{"formula": "a 2-atom Fe cluster on Rh(111)", "case": "lowest form found, unreacted with the surface", "xc": "r2SCAN+rVV10", "remark": "this method missed its lab check; the slab's magnetism may be an artefact", "energy per atom to break the cluster up completely into isolated adatoms on the surface [eV]": 0.07, "detachment energy of one atom to an isolated adatom [eV]": 0.13, "excess energy per atom relative to the bulk metal [eV]": 0.54, "average energy per atom needed to remove all atoms of the cluster from the surface to vacuum as free atoms [eV]": 4.34}
{"formula": "bare, unpassivated (001) surface of the monoclinic polymorph of HfO2", "case": "surface Hf atom (bonded to 4 O, and to F of the adsorbate; 0.6 Å below the adsorbate-free surface's top heavy atom) beside reacted MoF6 (split into F4Mo (on Hf and O) and 2 × F (on Hf)), coverage = 0.95/nm2", "xc": "r2SCAN on r2SCAN+rVV10 geometries", "remark": "the surface is metastable, as it has a lower form; other products may be lower", "ground-state Bader charge of Hf [e]": 2.60, "QTAIM charge of Hf in the presence of the core hole, including the hole's charge [e]": 2.79}
{"formula": "amorphous phase of In-Ga-Zn-O with 2:1:1 cation stoichiometry", "case": "In atom (neighbours O at 2.09, 2.12 and 2.17 Å; H at 1.91 Å; nearest metal Ga at 3.17 Å; 1.71 Å from the defect) with the most spin in its sphere at an O vacancy holding one H (charge 0; as H on metal; the missing O was bonded to 2 In and 1 Ga; nearest metals In at 1.7 Å, Ga at 2.0 Å, In at 2.2 Å, Zn at 3.8 Å and In at 3.9 Å)", "xc": "HSE06 on r2SCAN geometries", "remark": "not checked against measurements; a learned potential made the glass; it may ionize in a larger cell; this method's Ga and In couplings were 30 to 70% too small in two measured radicals; the isotropic part lacks core polarization; this form is never the stable one in HSE06", "isotropic hyperfine interaction with the indium-115 nucleus [MHz]": 2404, "¹¹⁵In hyperfine coupling tensor principal component (smallest in magnitude) [MHz]": 2336, "intermediate-magnitude principal value of the ¹¹⁵In hyperfine tensor [MHz]": 2342, "A_max(¹¹⁵In) (hyperfine principal value of largest magnitude) [MHz]": 2535}
{"formula": "4H-SiC", "sg": "P63mc", "case": "fluorine-arsenic pair (F_C–As_Si), 4H polytype, charge +1, spin 1/2, on the hexagonal site of Si and the quasi-cubic site of C, about C1 symmetry, nucleus: C with 4 Si at 1.87 to 1.89 Å, 4.62 Å from the atom with the most spin", "xc": "HSE06", "A(¹³C) principal value (smallest in magnitude) [MHz]": 20.4, "intermediate-magnitude principal value of the ¹³C hyperfine tensor [MHz]": 20.5, "¹³C hyperfine tensor eigenvalue with the largest absolute value [MHz]": 23.7, "core-polarization correction to the ¹³C Fermi-contact hyperfine coupling [MHz]": -0.47}
{"formula": "amorphous phase of In-Ga-Zn-O with 10:1:1 cation stoichiometry", "case": "O atom (bonded to 3 In and 1 Ga; 2.42 Å from the defect) at interstitial H (charge -1; as H on metal; nearest metals In at 1.9 Å, In at 2.1 Å, Ga at 2.3 Å, Ga at 2.6 Å and In at 2.8 Å)", "xc": "r²SCAN", "remark": "not checked against measurements; a learned potential made the glass; usually not the lowest form at this charge; without the cell's charged background, about 0.2 eV higher per unit of positive charge; with the core hole its sign may differ", "initial-state O 1s core-level binding energy shift relative to the O average in the defect-free film [eV]": 0.06, "initial-state oxygen 1s core-electron binding energy minus that of the same atom without the defect [eV]": -0.32}
{"formula": "aluminum nitride AlN", "sg": "F-43m", "case": "Al-site Sb at the (111) ISF, q = 0", "xc": "r2SCAN (VASP)", "Bader charge on Sb at the site closest to the fault plane [e]": 1.4, "minimum Sb–N separation for the site nearest the fault plane [Å]": 2.125, "off-site shift Δr(Sb) at the site closest to the fault [Å]": 0.28, "antimony Bader net charge away from the fault (bulk-like site) [e]": 1.3, "d_min(Sb–N) far from the fault [Å]": 2.112, "off-site shift Δr(Sb) at a site remote from the fault [Å]": 0.35}
{"formula": "gas-phase oxidative addition of H2S to W(CO)5 to form WH(SH)(CO)5", "xc": "transition-state theory with Eckart tunneling on PBE0-D3(BJ)//ωB97X-D3(BJ)", "remark": "the same calculation in ωB97M-V missed its lab check on rates; overstated, as the saddle lies below the reactants; may be far slower at low pressure", "decadic logarithm of the reaction rate constant in cm³ per molecule per second at 100 °C in the high-pressure limit": -10.0, "decadic logarithm of the reaction rate constant in cm³ per molecule per second at 200 °C in the high-pressure limit": -10.5, "decadic logarithm of the reaction rate constant in cm³ per molecule per second at 300 °C in the high-pressure limit": -10.9, "decadic logarithm of the reaction rate constant in cm³ per molecule per second at 400 °C in the high-pressure limit": -11.1}
{"formula": "beta-Ga2O3", "case": "vacancy-titanium pair (V_Ga–Ti_Ga), charge +1, spin 1/2, on the Ga site with 4 O at a mean 1.84 Å and the Ga site with 4 O at a mean 1.84 Å, about C2 symmetry, nucleus: O with 2 Ga at 1.87 to 2.03 Å and 1 Ti at 2.05 Å, 3.15 Å from the atom with the most spin, mean of 2 alike", "xc": "r2SCAN on HSE06 geometries", "remark": "the ground state is unsure; may be spin-contaminated; in a test radical the isotropic part was over 25% off the all-electron value", "isotropic hyperfine interaction with the oxygen-17 nucleus [MHz]": 76.2, "uniaxial hyperfine constant b of the oxygen-17 nucleus (A∥ = a + 2b) [MHz]": 76.7}
{"formula": "isolated Sn adatom on clean β-Si3N4(0001)", "xc": "PBEsol", "remark": "the same calculation in r2SCAN+rVV10 missed its lab check on metal adatoms; the surface is metastable, as it has a lower form", "E_ad, free-atom reference (negative for exothermic adsorption) [eV]": -4.131}
{"formula": "amorphous-phase InGaZnO4", "case": "one Kr atom, at one cell's bottleneck, in a ring of 3 In, 3 Zn and 6 O atoms, centred 2.04 Å from the nearest atom of the undisturbed glass, closest contact Kr to O 2.64 Å", "xc": "r2SCAN on r2SCAN+rVV10 geometries", "remark": "not checked against measurements; a learned potential made the glass; bonds of the glass change; a lower path may be missing", "overall permeation barrier along the optimal minimum-energy path (MEP) through the glass, referenced to the isolated gas species [eV]": 5.11, "activation energy for diffusion, from the most stable site to the top of the easiest path through the glass [eV]": 3.01}
{"formula": "non-crystalline Al2O3 on the (-201) plane of beta-phase Ga2O3", "case": "Al atom (bonded to 4 O at 1.80 to 1.88 Å; 1.9 Å from the defect's centre; 4.1 Å into the amorphous Al2O3 from the interface) at an O vacancy (charge +1; spin moment 1 μB; 4.4 Å into the amorphous Al2O3 from the interface) in a stack", "xc": "r2SCAN ΔSCF on HSE06 geometries", "remark": "atoms' shifts narrowly missed their lab check; one small model of the interface; the glass has partly ordered; the mean of any spin-split line; the frozen core made Al's shifts 12% off in test molecules", "core-level shift (CLS) of Al 2p from its mean binding energy inside the pristine (defect-free) amorphous Al2O3 [eV]": 0.00}
{"formula": "gas-phase abstraction Rh(EtCp)(CO)2 + H → Rh(cyclo[C(CH2CH2)CHCHCHCH])(CO)2 + H2", "xc": "transition-state theory with Eckart tunneling on PBE0-D3(BJ)//ωB97X-D3(BJ)", "remark": "not checked against measurements", "decadic logarithm of the reaction rate constant in cm³ per molecule per second at 100 °C in the high-pressure limit": -14.7, "decadic logarithm of the reaction rate constant in cm³ per molecule per second at 200 °C in the high-pressure limit": -13.9, "decadic logarithm of the reaction rate constant in cm³ per molecule per second at 300 °C in the high-pressure limit": -13.3, "decadic logarithm of the reaction rate constant in cm³ per molecule per second at 400 °C in the high-pressure limit": -12.9}
{"formula": "amorphous phase of In-Ga-Zn-O with 4:1:1 cation stoichiometry", "case": "Ga atom (with a share of the trapped electrons; neighbours O at 1.85, 1.86 and 1.94 Å; nearest metal In at 2.70 Å; 1.84 Å from the defect) at an O vacancy holding one H (charge -1; as H on metal; the missing O was bonded to 2 In, 1 Ga and 1 Zn; nearest metals In at 1.7 Å, Ga at 1.8 Å, Zn at 2.3 Å, In at 2.5 Å and Zn at 3.8 Å)", "xc": "LAK on r2SCAN geometries", "remark": "such values missed their lab check; a learned potential made the glass; metals trap two of the electrons, and in HSE06 such forms are almost never as stable as charge +1", "⁷¹Ga C_Q [MHz]": 18.5, "η (EFG)": 0.50}
{"formula": "polar Pca2₁ phase of ZrO2 with 6.25 cat.% La and compensating vacancies on 1.56% of O sites", "case": "(111) layer biaxially strained by +2%, one Zr30La2O63 quasirandom cell, no configurational averaging", "xc": "r2SCAN+rVV10", "average bond length of Zr [Å]": 2.150}
{"formula": "the reaction H2* → 2 H* on Mo(110) precovered with 2.3 PhEt per nm²", "case": "1.75 nm² cell, PhEt: ethylbenzene", "xc": "rev-vdW-DF2", "remark": "this method missed its lab check on clean surfaces' barriers; any barrier to entering the layer is left out", "apparent activation barrier, referenced to the gas-phase reactant [eV]": -0.33}
{"formula": "wurtzite InN", "case": "lanthanum substituting for indium, direction-averaged, at a neutral defect density of 1e20 cm^-3", "xc": "r2SCAN + T-matrix and Boltzmann transport", "remark": "this method missed its lab check", "lattice thermal conductivity κ_L at 300 K for a boundary mean free path of 20 nm [W/mK]": 10.8, "lattice thermal conductivity κ_L at 300 K for a boundary mean free path of 100 nm [W/mK]": 25.4, "lattice thermal conductivity κ_L at 300 K for a boundary mean free path of 1000 nm [W/mK]": 47.0}